1. orthorhombic Tl6SiGeF14 [No. 65]: PBEsol volume 17 Å³/atom
2. rhombohedral lithium rhodium mercury silicide Li4Rh2HgSi [No. 160]: optB88-vdW volume 14 Å³/atom